First-principles data

r2SCAN+SOC predicts that TaNbAsP (space group Imm2) has a DOS within ~0.2 eV of EF of 0.138 states/eV per atom.